SCAN gives HfZr2Si3C6 [P31m] (remark: doubtful: it includes the strain energy of another functional's geometry) a formation energy from the elements of -0.14 eV per atom.

PET-OMAD-S+D3(BJ) (machine-learned potential) predicts that ordered MgSe0.25Te0.75 [Pmm2] has a bulk modulus B_0 of 40 GPa.

MACE-MPA-0 (machine-learned potential) predicts that Hg5S3Se2 [R3m] has a bulk modulus B_0 of 44 GPa.

DFT (PBEsol) predicts that Pb2GeSe3 [P-3m1] (shear strain of +3.6% between the [0001] and [1-100] directions) has a strain energy per atom of 5.463 meV per atom and a shear stress component of 1.843 GPa.

DFT-LDA gives MgCdSe2 [I-42d] a Hill shear modulus of 15.46 GPa, a VRH Young's modulus of 42.57 GPa, an elastic stiffness coefficient c11 of 67.58 GPa, an elastic stiffness coefficient c12 of 51.40 GPa and an elastic stiffness coefficient c13 of 52.22 GPa.

DFT-LDA gives Ba2HfZrO6 [Fm-3m] (at the lattice parameters of Ba2ZrTiO6) a lowest optical phonon frequency at Γ (imaginary shown as negative) of -83.67 cm^-1.

HSE06 hybrid DFT predicts that B3AlP4 [P-4m2] has a calculated band-gap energy of 1.13 eV.

DFT (PBE) gives AgAl [R-3m] (CuPt-type input structure) a formation energy from the elements of -0.05 eV per atom.

rev-vdW-DF2 predicts that CuFeOTe [P4/nmm] (+1.2% equibiaxial strain in (001)) has a magnetic moment per atom of 0.90 Bohr magnetons per atom.

GW (G₀W₀@PBE) predicts that HfSSe [P2/m] has a calculated band-gap energy of 1.11 eV.

BKS (force field) gives alpha-quartz SiO2 [P3221] (+2% biaxial strain in the (0001) plane, other dimensions held) a strain energy per atom of 3.007 meV per atom and a mean biaxial stress (tension positive) of 1.812 GPa.

DFT-LDA gives Cd3PbS3Se [P3m1] a hole effective mass (harmonic mean over directions) of 0.395 mₑ.